Calculated properties

compound; symmetry; method; compression modulus [GPa]
BaMo₄O₈(PO₄)₂; I4̄2m, #121; r2SCAN+U; 62
β-MnB; -; r²SCAN; 271
Ge2Sb2S5; P-3m1; r2SCAN+rVV10; 29
Ca₂Ni₂Rh; Immm, #71; r²SCAN; 83
Ca₃Al₂As₄; C2/c, #15; r²SCAN; 55
CaGe(BO₃)₂; R3̄, #148; r²SCAN; 143
Hf₂ZrC₂; C2/m, #12; r²SCAN; 174
BiPd₂Te₃; P3̄m1, #164; r2SCAN+rVV10; 62
Be₂GeSiP₄; I4̄, #82; r2SCAN+rVV10; 97
Tc₃Ru; Pm3̄m, #221; r²SCAN; 325
Ag₄Mo₅O₁₇; P1̄, #2; r²SCAN; 60
Hf₂CoAs; P2₁/m, #11; r²SCAN; 148
GaRh₂V₃O₁₂; P1̄, #2; r2SCAN+U; 109
La₅Ni₆; Cmmm, #65; r²SCAN; 58
LiZr₃In₄; I4/mmm, #139; GGA-PBEsol; 90
CuVF6; P-1; r²SCAN; 30